Simulation summary

At the LC-ωPBE-D3(BJ)/SMD//B3LYP-D4 level, the SiH2(OH)-H + H2O2 reaction (Si–H oxidation, aqueous) (with 3 extra water molecules treated explicitly, 1 mol L⁻¹ etchant, oxidation via a multistep mechanism) (remark: this method missed its lab check; in ωB97M-V/SMD it lies below a neighboring minimum, so is no barrier from that side) shows a ΔG‡(TS1) relative to separated reactants (Si–O formation + 2 H transfers, 25 °C) of 73.6 kJ/mol.

According to PBE0-D3(BJ)/SMD//B3LYP-D4, the Si-N bond-breaking reaction in wet etching of silicon nitride by aqueous F⁻ (cluster model SiF3-N(SiH3)2) (4 additional explicit water molecules, 1 M etchant, associative mechanism) (remark: this method missed its lab check; no saddle was found, so a constrained structure stands in for it; in ωB97M-V/SMD it lies below a neighboring minimum, so is no barrier from that side) has a Gibbs free energy of the first transition state (Si-F bond formation) relative to the separated reactants at 25 °C of 32.9 kJ/mol.

According to PBE0-D3(BJ)/SMD//B3LYP-D4, the aqueous oxidation of the Si-Si bond of SiH2(SiH3)-SiH3 (a cluster model of silicon) by HO2⁻ (no further explicit waters, etchant at 1 mol/L, multistep oxidation) (remark: this method missed its lab check; no saddle was found, so a constrained structure stands in for it; with so few waters the separated reactants lie too high, so the etchant seems too reactive) has a Gibbs free energy of the first transition state (Si-O bond formation) relative to the separated reactants at 25 °C of 31.1 kJ/mol.

At the ωB97M-V/C-PCM//B3LYP-D4 level, the reaction in which H2O2 in water oxidizes the germanium–silicon bond of the SiGe model cluster GeH2(SiH3)-SiH3 (with 4 extra water molecules treated explicitly, 1 mol L⁻¹ etchant, oxidation via a multistep mechanism) (remark: this method missed its lab check; no saddle was found, so a constrained structure stands in for it) shows a Gibbs free energy of the first transition state (Si-O bond formation) relative to the separated reactants at 25 °C of 111.3 kJ/mol.